Simulation summary

At the PBE level, Nb2Se5 (I4/mmm) (at 2 GPa) shows a lattice parameter along the a axis of 6.821 Å, a c-axis lattice parameter of 11.47 Å, a ρ of 3.614 g/cm³, a mean distance to the closest neighbouring atom of 2.421 Å, a minimum distance from Se to its nearest neighbors of 2.364 Å and a d$_{max}$ from Se to its first coordination shell of 2.464 Å. According to PBE, WMoO6 (P4mm) has a lattice parameter along the a axis of 5.331 Å, a c-axis lattice parameter of 4.065 Å, a ρ of 5.401 g/cm³, a mean distance to the closest neighbouring atom of 1.821 Å, a minimum distance from Mo to its nearest neighbors of 1.714 Å and a d$_{max}$ from Mo to its first coordination shell of 1.905 Å. At the LDA level, Ag5CuSn2 (Pm) (-1.5% uniaxial strain along [001]) shows a lattice parameter along the a axis of 5.031 Å, a unit-cell parameter b of 4.644 Å, a c-axis lattice parameter of 5.778 Å, a ρ of 10.34 g/cm³, a mean distance to the closest neighbouring atom of 2.817 Å and a minimum distance from Cu to its nearest neighbors of 2.810 Å. At the PBEsol level, wurtzite MgO (+0.8% [11$\bar{2}$0] uniaxial strain) shows a lattice parameter along the a axis of 3.307 Å, a c-axis lattice parameter of 4.975 Å, a ρ of 2.829 g/cm³, a mean distance to the closest neighbouring atom of 1.975 Å, a minimum distance from O to its nearest neighbors of 1.975 Å and a d$_{max}$ from O to its first coordination shell of 1.995 Å. Experiment gives unstrained MgO (Fm-3m) a density of 3.58 g/cm³ (Irtran 5).